SrTi2Si2 in P4mm, tetragonal
functional: PET-OMat-S (machine-learned potential)
ΔHf: -0.18 eV/atom

rock-salt HfC
functional: GGA-PBEsol
ΔHf: -1.01 eV/atom
measured: formation enthalpy -209.7 kJ/mol (fcc)

Zr2CS MAX phase
functional: GGA-PBEsol
ΔHf: -1.49 eV/atom

KBiTi2O6 in Pmm2, orthorhombic
functional: r2SCAN meta-GGA
remark: doubtful: it includes the strain energy of another functional's geometry
ΔHf: -2.71 eV/atom